PBEsol run on fct CoPt(110) slab, 9.4 Å film finished: magnetic moment = 1.18 μB per atom